First-principles data

formula & symmetry & system & functional & remark & result \\
\hline
Cu$_{3}$PS$_{2}$Se$_{2}$ & Pmn2$_{1}$ & substitutional Te impurity at the Se site (Te$_\text{Se}$) (site 1 of 2), 1 of 8 replaced & r2SCAN meta-GGA & - & substitutional energy 0.67 eV \\
ScGe$_{3}$ & Cmcm & - & r2SCAN meta-GGA & - & unit cell dimension a 3.877 Å; b 19.92 Å; unit-cell parameter c 3.829 Å \\
YCuBC & P4/nmm & Mn substituting for Cu, 1 in 8 & HSE06 hybrid DFT & doubtful: a missing or small moment may come from starting with too little spin, or none & density of states N(E) averaged over approximately E$_{F}$ ± 0.4 eV 0.169 states/eV per atom \\
HfZr4N5 & I4/mmm & Nb substituting for Zr (site 2 of 2), 12.5% Nb & DFT-LDA & - & density of states N(E) averaged over approximately E$_{F}$ ± 0.4 eV 0.344 states/eV per atom \\